Crystal  Case  Theory  Remark  Result
cyclo[C(CH)CH(O)CHCCCH](ads) → CHCCHCCCHCHO(ads) on Ru(10-11)  -  optB88-vdW//rev-vdW-DF2  not checked against measurements  reaction energy relative to isolated adsorbed species, without coadsorbate interactions -0.51 eV
conversion of the ring species cyclo[CH2CH2CH2CH2CH]* to cyclo[CH2CH2CH2CHCH]* with release of H* onto Si/Ti-terminated Ti5Si3(0001)  -  r²SCAN+rVV10//rev-vdW-DF2  not checked against measurements; run without spin, with rev-vdW-DF2's change with spin added; the program warned about an electronic state  reaction energy relative to isolated adsorbed species, without coadsorbate interactions -0.75 eV
a-SiO2 with an OH site density of 4.1 sites/nm²  reaction O-H* + Hf(NEtMe)4 → O-Hf(NEtMe)3* + HNEtMe (Hf(NEtMe)4 = tetrakis(ethylmethylamido)hafnium) at a full inhibitor layer of (dimethylamino)trimethylsilane (bound by SiMe3(NMe2) + H* → SiC3H9* + C2H7N; 2.8 per nm²), 1.45 nm² cell  HSE06-D3(BJ)//r²SCAN+rVV10  not checked against measurements; one patch of a glass that a learned potential made; the slab has a lower form  reaction energy from the separated reactants to the adsorbed products 0.80 eV
Langmuir–Hinshelwood reaction between TiCl4* and H* giving TiCl3* and HCl* on Si-terminated TiSi(210) (axis convention b < c < a)  -  optB88-vdW//rev-vdW-DF2  this method puts whole depositions too far uphill  reaction energy relative to isolated adsorbed species, without coadsorbate interactions 1.12 eV